amorphous multicomponent oxide with In, Ga and Zn cations in a mole ratio of 2:1:3, Zn atom (bonded to 4 O; 3.26 Å from the defect) at an O vacancy (charge 0; the missing O was bonded to 2 In, 1 Ga and 1 Zn; nearest metals In at 2.3 Å, In at 2.4 Å, Zn at 2.5 Å, Ga at 3.0 Å and Zn at 3.2 Å) by DFT-r2SCAN (remark: not checked against measurements; a learned potential made the glass; with the core hole its sign may differ) → initial-state chemical shift of the Zn 1s binding energy from its mean in the defect-free film 0.55 eV, initial-state chemical shift of the Zn 1s XPS binding energy from the same atom's defect-free value 0.09 eV